DFT results

| Formula | Case | Functional | Remark | Result |
|---|---|---|---|---|
| the reaction star-C4* → CCC* + C* on Ru(10-15) | star-C4: three bare carbon atoms around a fourth | harmonic transition-state theory on optB88-vdW//rev-vdW-DF2 | the same calculation in rev-vdW-DF2 missed its lab check on barriers | log10(k1/s⁻¹), forward step, T = 200 °C 8.6; log10(k1/s⁻¹), forward step, T = 300 °C 9.5; log10(k1/s⁻¹), forward step, T = 400 °C 10.0; base-10 logarithm of the per-site reverse rate constant in s⁻¹ at 300 °C and unit coverages -1.1 |
| the reaction ZnF* + H* → Zn* + HF* on Mo(110) | - | harmonic transition-state theory on r2SCAN+rVV10//rev-vdW-DF2 | the same calculation in rev-vdW-DF2 missed its lab check on barriers; probably too high; only an estimate, as no saddle converged | log10 of the forward rate constant in s⁻¹ at 200 °C, per site at unit coverages -4.3; log10 of the forward rate constant in s⁻¹ at 300 °C, per site at unit coverages -0.8; log10 of the forward rate constant in s⁻¹ at 400 °C, per site at unit coverages 1.7; base-10 logarithm of the per-site reverse rate constant in s⁻¹ at 300 °C and unit coverages 11.7 |